aqueous cleavage of the Zn-O bond of Zn(OH)(H2O)2-OZn(OH)(H2O)2 (a cluster model of an oxide of In, Ga, Zn or Sn, such as IGZO or ITO) by NH2OH (by its O), pathway with the entering group first bound to the metal, at 1 M etchant with 3 more explicit waters; LC-ωPBE-D3(BJ)/SMD//B3LYP-D4 (remark: this method missed its lab check; includes the metal's uptake of water; the metal may hold too few waters; forms with a further bridge, which can be much lower, were left out); Gibbs energy of the second transition state relative to the separated reactants (Zn-O breaks, 25 °C): 22.0 kJ/mol; Gibbs energy of the product complex relative to the separated reactants (25 °C): 5.9 kJ/mol
the aqueous cleavage of the Si-O bond of Si(OSi(OH)3)2F-OSi(OH)3 (a cluster model of SiO2) by OH⁻, 3 further explicit waters, etchant at 1 mol/L, associative path; ωB97M-V/C-PCM//B3LYP-D4 (remark: this method missed its lab check; in ωB97M-V/SMD it lies below a neighboring minimum, so is no barrier from that side); Gibbs energy of the second transition state relative to the separated reactants (H transfer, 25 °C): -4.8 kJ/mol
aqueous reaction of HF with Si(NHSiH3)2(NH2)–NHSiH3 (a molecular model of silicon nitride) to cleave the Si–N linkage, 3 extra explicit H2O, [etchant] = 1 M, associative pathway; ωB97M-V/C-PCM//B3LYP-D4 (remark: this method missed its lab check; in ωB97M-V/SMD it lies below a neighboring minimum, so is no barrier from that side); Gibbs energy of the second transition state relative to the separated reactants (2 H transfers, 25 °C): 32.4 kJ/mol
the aqueous cleavage of the Si-O bond of Si(CH3)2(OH)-OSiH3 (a cluster model of a low-k organosilicate) by HF2⁻ with NH4⁺, 3 further explicit waters, etchant at 1 mol/L, its parts already together, associative path; ωB97M-V/SMD//B3LYP-D4 (remark: this method missed its lab check; in ωB97M-V/SMD it lies below a neighboring minimum, so is no barrier from that side); Gibbs energy of the second transition state relative to the separated reactants (Si-O breaks and H transfer, 25 °C): 64.7 kJ/mol
In–O bond-breaking reaction of the In2O3 model cluster In(OH)2(H2O)-OIn(OH)2(H2O) with HO2⁻ (O–O bond retained) in water, pathway with the entering group first bound to the metal, at 1 M etchant with 3 more explicit waters; ωB97M-V/SMD//B3LYP-D4 (remark: this method missed its lab check; in ωB97M-V/SMD it lies below a neighboring minimum, so is no barrier from that side; includes the metal's uptake of water; the metal may hold too few waters; forms with a further bridge, which can be much lower, were left out); Gibbs energy of the second transition state relative to the separated reactants (H transfer, 25 °C): -72.8 kJ/mol
aqueous cleavage of the Si-C bond of SiH-CH2 at a corner of the cage Si4(CH2)6, whose other corners bear H (a cluster model of SiC) by acid hydrolysis with H3O⁺, dissociative reaction path, 1 M etchant, 3 added explicit waters; r²SCAN-D4/SMD//B3LYP-D4 (remark: this method missed its lab check; in ωB97M-V/SMD it lies below a neighboring minimum, so is no barrier from that side; probably too high, as the hydronium must stay beside the bond); Gibbs energy of the second transition state relative to the separated reactants (Si-C breaks, 25 °C): 163.6 kJ/mol
aqueous oxidation of the Si-Si bond of SiH3-SiH3 (a cluster model of silicon) by H2O2 with HCl, extra explicit H2O: 3, etchant: 1 M and preassociated, oxidation: multistep; ωB97M-V/SMD//B3LYP-D4 (remark: this method missed its lab check; in ωB97M-V/SMD it lies below a neighboring minimum, so is no barrier from that side); Gibbs energy of the second transition state relative to the separated reactants (Si-O forms, Si-Si breaks and O-O breaks, 25 °C): 133.0 kJ/mol
Si–N bond cleavage in Si(CH3)(OH)2-NHSiH3 (SiCN cluster model) by HF with HCl in aqueous solution, reactants plus 3 explicit H2O, preformed etchant complex conc. 1 M, associative mechanism; ωB97M-V/C-PCM//B3LYP-D4 (remark: this method missed its lab check; in ωB97M-V/SMD it lies below a neighboring minimum, so is no barrier from that side); Gibbs energy of the second transition state relative to the separated reactants (Si-N breaks, 25 °C): -14.1 kJ/mol
OH⁻-mediated Si–Ge bond scission in the SiGe model cluster SiH(GeH3)(SiH3)-GeH3 in water, 3 extra explicit H2O, [etchant] = 1 M, associative pathway; r²SCAN-D4/SMD//B3LYP-D4 (remark: this method missed its lab check; no saddle was found, so a constrained structure stands in for it); Gibbs energy of the second transition state relative to the separated reactants (Si-Ge breaks, 25 °C): 30.7 kJ/mol
reaction of F⁻ with SiH3-SiH3 in water breaking the Si-Si bond (cluster model of Si), associative path, 1 extra explicit water, 1 M etchant; ωB97M-V/C-PCM//B3LYP-D4 (remark: this method missed its lab check; no saddle was found, so a constrained structure stands in for it; in ωB97M-V/SMD it lies below a neighboring minimum, so is no barrier from that side; with so few waters the separated reactants lie too high, so the etchant seems too reactive); Gibbs energy of the second transition state relative to the separated reactants (Si-Si breaks, 25 °C): 36.4 kJ/mol
the aqueous cleavage of the Si-F bond of Si(OH)3-F by water, 4 further explicit waters, in pure water, associative path; PBE0-D3(BJ)/SMD//B3LYP-D4 (remark: this method missed its lab check; in ωB97M-V/SMD it lies below a neighboring minimum, so is no barrier from that side); Gibbs energy of the second transition state relative to the separated reactants (H transfer, 25 °C): 35.9 kJ/mol
HF2⁻-mediated Si–N bond breaking in the SiF3-NHSiH3 cluster model of silicon nitride in water, 2 extra explicit H2O, [etchant] = 1 M, associative pathway; ωB97M-V/C-PCM//B3LYP-D4 (remark: this method missed its lab check; in ωB97M-V/SMD it lies below a neighboring minimum, so is no barrier from that side); Gibbs energy of the second transition state relative to the separated reactants (H transfer, 25 °C): -9.3 kJ/mol; Gibbs energy of the third transition state relative to the separated reactants (Si-O forms and H transfer, 25 °C): 2.6 kJ/mol
aqueous cleavage of the Si-Ge bond of SiH-Ge at a corner of a ten-atom cage cut from silicon and capped with H, as on a (111) face, with Si elsewhere (a cluster model of SiGe) by HF2⁻, 3 extra explicit H2O, [etchant] = 1 M, associative pathway; ωB97M-V/SMD//B3LYP-D4 (remark: this method missed its lab check; no saddle was found, so a constrained structure stands in for it); Gibbs energy of the second transition state relative to the separated reactants (Si-Ge breaks, 25 °C): 87.4 kJ/mol
reaction of the F⁻ anion with SiH2(OH)–Ge(SiH3)3 (model compound for SiGe) that cleaves the Si–Ge linkage in water, 3 extra explicit H2O, [etchant] = 1 M, associative pathway; ωB97M-V/SMD//B3LYP-D4 (remark: this method missed its lab check; no saddle was found, so a constrained structure stands in for it; in ωB97M-V/SMD it lies below a neighboring minimum, so is no barrier from that side); Gibbs energy of the second transition state relative to the separated reactants (Si-Ge breaks, 25 °C): 16.6 kJ/mol
In–P bond scission in In(OH)2(H2O)-PH2, a molecular model of InP, via acidic hydrolysis with H3O⁺ in water, hydrolytic pathway, 1 M etchant, 6 added explicit waters; ωB97M-V/SMD//B3LYP-D4 (remark: this method missed its lab check; no saddle was found, so a constrained structure stands in for it; includes the metal's uptake of water; the metal may hold too few waters); Gibbs energy of the second transition state relative to the separated reactants (In-P breaks, 25 °C): -15.9 kJ/mol
aqueous-phase water attack that cleaves the Si-O bond of a low-k carbon-doped oxide model (the Si(CH3)(OH)2-OSiH3 cluster), extra explicit H2O: 2, medium: pure water, mechanism: associative; LC-ωPBE-D3(BJ)/SMD//B3LYP-D4 (remark: this method missed its lab check; in ωB97M-V/SMD it lies below a neighboring minimum, so is no barrier from that side); Gibbs energy of the second transition state relative to the separated reactants (H transfer, 25 °C): 109.2 kJ/mol
the aqueous cleavage of the Si-O bond of Si(OH)F2-OSi(OH)3 (a cluster model of SiO2) by HF with H3PO4, 3 further explicit waters, etchant at 1 mol/L, its parts already together, associative path; ωB97M-V/SMD//B3LYP-D4 (remark: this method missed its lab check; in ωB97M-V/SMD it lies below a neighboring minimum, so is no barrier from that side); Gibbs energy of the second transition state relative to the separated reactants (H transfer, 25 °C): 35.7 kJ/mol
Si–O bond cleavage in Si(OSiH3)2(OH)-OH (SiO2 cluster model) by two HF molecules in aqueous solution, reactants plus 3 explicit H2O, preformed etchant complex conc. 1 M, associative mechanism; r²SCAN-D4/SMD//B3LYP-D4 (remark: this method missed its lab check; in ωB97M-V/SMD it lies below a neighboring minimum, so is no barrier from that side); Gibbs energy of the second transition state relative to the separated reactants (H transfer, 25 °C): 39.1 kJ/mol
Si(OH)3-SiH(SiH3)2 + CH3CO3H reaction (aqueous Si-Si oxidation, cluster model of Si), 3 additional explicit water molecules, 1 M etchant, stepwise oxidation; PBE0-D3(BJ)/SMD//B3LYP-D4 (remark: this method missed its lab check; in ωB97M-V/SMD it lies below a neighboring minimum, so is no barrier from that side); Gibbs energy of the second transition state relative to the separated reactants (H transfer, 25 °C): 47.8 kJ/mol